{"formula": "Fe3Pt5", "sg": "Ibam, orthorhombic", "xc": "r2SCAN meta-GGA", "nearest neighbours (Fe–Pt) [Å]": 2.60}